DFT results

Crystal	Symmetry	Functional	Result
CuLuSrSeS2	Cmcm	r2SCAN meta-GGA	m*_h,a 0.48 m_e; effective mass of holes in the c direction 1.0 m_e; hole effective mass along b 4.8 m_e
Ca4PdPt	C2/c	r2SCAN meta-GGA	formation enthalpy -0.62 eV atom⁻¹
VIr3	Pm-3m	r2SCAN meta-GGA	average QTAIM atomic volume of V 8.4 Å3; average QTAIM atomic volume of Ir 15.6 Å3
SrLa5	P4/mmm	r2SCAN meta-GGA	La 5d orbital occupancy per atom 2.3; occupied La 5d band center relative to the Fermi level -0.97 eV; La 4f orbital occupancy per atom 0.1; occupied La 4f band center relative to the Fermi level -0.70 eV